1. In4GeS3 (100) [I4/mmm, No. 139], 13.9-Å-thick slab: BEEF-vdW work function 4.4 eV